formula; case; theory; remark; ΔEB(Ti 2p3/2) relative to the substrate line [eV]; Ti 2p3/2 BE shift from the substrate line (initial-state part only) [eV]; final-state contribution to the Ti 2p3/2 core-level shift relative to the substrate peak [eV]
clean TiN(100) slab; "surface Ti atom (bonded to 5 N, and to Cl of the adsorbate; 0.1 Å below the adsorbate-free surface's top heavy atom) beside intact adsorbed AlMe2Cl, 0.86 nm⁻² coverage"; r2SCAN ΔSCF on r2SCAN+rVV10 geometries; its lab check passed, but had no case like this; 0.09; 0.19; -0.10
clean C54-TiSi2(001); "surface Ti atom (bonded to H and 8 Si, and to C and Pt of the adsorbate; level with the adsorbate-free surface's top heavy atom) beside reacted Pt(MeCp)Me3 (split into C3H9Pt (on Si and Ti) and C6H7 (on Ti)), 0.64 nm⁻² coverage"; r2SCAN ΔSCF on r2SCAN+rVV10 geometries; "its lab check passed, but had no case like this; the thin slab distorts; the surface is metastable, as it has a lower form; other products may be lower"; 0.59; 0.94; -0.35